reaction in which H<sub>2</sub>O<sub>2</sub> oxidizes the Si-Si bond of the silicon model cluster SiH(SiH<sub>3</sub>)(OH)-SiH<sub>3</sub> in water, concerted oxidation with 3 additional explicit waters, etchant concentration 1 mol L⁻¹ by r2SCAN-D4/SMD//B3LYP-D4 (remark: this method missed its lab check) -> complexation free energy at 25 °C (reactant complex minus separated reactants) 17.6 kJ/mol, Gibbs energy of the transition state relative to the separated reactants (2 Si-O bonds form, Si-Si breaks, O-O breaks and 2 H transfers, 25 °C) 63.5 kJ/mol, Gibbs energy ΔG of the post-reactive complex relative to the reactants at infinite separation (25 °C) -503.6 kJ/mol
interstitial H near the a-HfO<sub>2</sub>/a-In<sub>3</sub>GaZn<sub>2</sub>O<sub>8</sub> interface, 3.6 Å deep in the amorphous In<sub>3</sub>GaZn<sub>2</sub>O<sub>8</sub> measured from interface #2, number of bonds: 1 to O for charge +1 e, 1 to In for charge -1 e by r²SCAN (remark: one site in one model; shallow levels aren't counted) -> most stable charge state over the full E<sub>F</sub> range of the a-In<sub>3</sub>GaZn<sub>2</sub>O<sub>8</sub> bandgap 1 e
adsorbate-free amorphous HfO<sub>2</sub>, reaction Hf(CF3COO)3* + CF3COOH(g) → Hf(CF3COO)4* + H* (on O) at a top Hf atom (originally bonded to 5 O), 1.19 nm² surface cell by rev-vdW-DF2//r2SCAN+rVV10 (remark: not checked against measurements; a state may be metastable; crowded by its periodic images; one patch of a glass that a learned potential made) -> reaction energy of ligand uptake -1.07 eV
Mo(111) with adsorbed MoF<sub>3</sub> by RPBE//rev-vdW-DF2 (remark: the same calculation in rev-vdW-DF2 missed its lab check on binding energies) -> harmonic ΔG<sub>ads</sub> at 200 °C, 10 Pa -3.51 eV, harmonic ΔG<sub>ads</sub> at 300 °C, 10 Pa -3.23 eV, harmonic ΔG<sub>ads</sub> at 400 °C, 10 Pa -2.94 eV